{"formula": "Ge2Sb2Se5", "sg": "No. 164", "case": "P-3m1 order with 14% unlike pairs", "xc": "rev-vdW-DF2", "ΔH_f [eV per atom]": -0.24}